Formula & Space group & System & Method & Remark & Result \\
\hline
rs-AlN with 33.3 cation% Mg and 16.7 cation% V & - & fully relaxed, single Al$_{24}$Mg$_{16}$V$_{8}$N$_{48}$ SQS & DFT-r2SCAN & not checked against measurements & a-axis lattice parameter 4.157 angstrom \\
LaAu2 & P6/mmm & - & DFT-r2SCAN & the lattice has imaginary phonons at 295 K in one or more functionals & a-axis length 4.758 angstrom; length of lattice vector c 3.718 angstrom \\
Hf$_{2}$Pd$_{2}$In & P4/mbm, no. 127 & - & DFT-PBEsol & the lattice has imaginary phonons at 295 K in one or more functionals & a-axis length 7.4533 angstrom; length of lattice vector c 3.3438 angstrom \\
magnesium-doped wurtzite ZnO (50% of cation sites) with dopants only in alternate basal planes & - & variable-cell relaxation to zero stress, Zn$_{24}$Mg$_{24}$O$_{48}$ supercell & DFT-r2SCAN & not checked against measurements & a-axis lattice parameter 3.261 angstrom; unit-cell dimension along the c axis 5.130 angstrom \\
wurtzite-structure AlN containing 33.3 at.% calcium and 16.7 at.% tantalum relative to total cations & - & fully relaxed, single Al$_{24}$Ca$_{16}$Ta$_{8}$N$_{48}$ SQS & DFT-PBEsol & not checked against measurements & a-axis lattice parameter 3.427 angstrom; unit-cell dimension along the c axis 5.081 angstrom \\
wurtzite-structure GaN containing 25 at.% magnesium and 8.33 at.% molybdenum relative to total cations & - & fully relaxed, single Ga$_{32}$Mg$_{12}$Mo$_{4}$N$_{48}$ SQS & DFT-HSE06 & not checked against measurements & a-axis lattice parameter 3.258 angstrom; unit-cell dimension along the c axis 5.217 angstrom \\
zinc blende ZnO with Mg on 8.33% of the cation sites & - & stress-free, one quasi-random Zn44Mg4O48 cell & DFT (LDA) & not checked against measurements & a-axis lattice parameter 4.492 angstrom \\
Y-substituted polar orthorhombic ZrO$_{2}$ with Y on 6.25% of cation sites and 1.56% of the O sites vacant to compensate it & - & (111) thin film under -1% biaxial strain, one quasirandom Zr$_{30}$Y$_{2}$O$_{63}$ supercell & DFT-r2SCAN & not checked against measurements & a-axis lattice parameter 5.267 angstrom; b lattice parameter 5.071 angstrom; unit-cell dimension along the c axis 5.118 angstrom \\
anatase polymorph of TiO$_{2}$ & - & epitaxial (112) film at +0.5% misfit strain, C2/c symmetry, axes referred to the undistorted anatase cell, a ≤ b & r²SCAN+rVV10 & not checked against measurements & cell length a 3.778 angstrom; b-axis lattice constant 3.778 angstrom; length of lattice vector c 9.555 angstrom; volume per formula unit 34.08 Å3; max(abs(α − 90°), abs(β − 90°), abs(γ − 90°)) 0.5 degrees \\
Ga-doped wurtzite ZnO with Ga on 4.17% of cation sites and charge-compensating vacancies on 2.08% of cation sites & - & fully relaxed, single Zn$_{45}$Ga$_{2}$O$_{48}$ SQS & DFT (LDA) & not checked against measurements & a-axis lattice parameter 3.189 angstrom; unit-cell dimension along the c axis 5.146 angstrom \\
GaN in the rock-salt (B1) structure with O replacing 12.5% of the anions and 4.17% of the cation sites left vacant for charge compensation & - & variable-cell relaxation to zero stress, Ga$_{46}$N$_{42}$O$_{6}$ supercell & DFT-PBEsol & not checked against measurements & a-axis lattice parameter 4.231 angstrom \\
Sc-doped layered hexagonal GaN (16.7% of cation sites, layers held flat) & - & in-plane cell vectors of the wurtzite phase's (0001) plane scaled by 0% biaxial strain, one special quasi-random Ga$_{40}$Sc$_{8}$N$_{48}$ cell & DFT (LDA) & not checked against measurements & a-axis lattice parameter 3.208 angstrom; unit-cell dimension along the c axis 4.890 angstrom \\
perovskite CaTiO3 with 1 Ca for Ti and 1 O vacancy in 8 formula units & - & lowest arrangement found, stress-free, space group P1, pseudocubic axes a ≤ b ≤ c & DFT (LDA) & not checked against measurements & cell length a 3.795 angstrom; b-axis lattice constant 3.798 angstrom; length of lattice vector c 3.821 angstrom; volume per formula unit 55.06 Å3; mean bridging-anion bond angle between neighbouring octahedra 151.3 degrees; max(abs(α − 90°), abs(β − 90°), abs(γ − 90°)) 1.5 degrees \\
Pca2₁ Hf$_{0.5}$Zr$_{0.5}$O$_{2}$ with Gd on 6.25% and Ta on 6.25% of the cation sites & - & fully relaxed, single Hf$_{14}$Zr$_{14}$Gd$_{2}$Ta$_{2}$O$_{64}$ SQS & DFT-r2SCAN & not checked against measurements & a-axis lattice parameter 5.277 angstrom; b lattice parameter 5.068 angstrom; unit-cell dimension along the c axis 5.094 angstrom \\
rs-ZnO with 25 cation% Li and 25 cation% Sc & - & fully relaxed, single Zn$_{24}$Li$_{12}$Sc$_{12}$O$_{48}$ SQS & DFT-PBEsol & not checked against measurements & a-axis lattice parameter 4.280 angstrom \\
Y-doped wurtzite Al$_{0.67}$Sc$_{0.33}$N with Y on 4.17% of cation sites & - & fully relaxed, single Al$_{30}$Sc$_{16}$Y$_{2}$N$_{48}$ SQS & DFT-PBEsol & not checked against measurements & a-axis lattice parameter 3.303 angstrom; unit-cell dimension along the c axis 4.973 angstrom \\